Simulation summary

Formula  Theory  Remark  Valence-band offset (film minus the substrate) [eV]  Conduction-band offset (film minus the substrate) [eV]
ScF<sub>3</sub>(100) on RuS<sub>2</sub>(100)  r2SCAN+rVV10 with HSE06 band edges  -  -4.94  2.10
NdRhO<sub>3</sub>(011) on ZrSiO<sub>4</sub>(110)  r2SCAN+rVV10 with HSE06 band edges  4f levels left out  2.55  -1.68
F-43m GaN(110) on F-43m LiZnP(110)  r2SCAN+rVV10 with HSE06 band edges  -  -1.75  -0.596
R-3m NiCl2(0001) on Fd-3m Si(111)  r2SCAN+rVV10 with HSE06 band edges  -  -2.40  0.717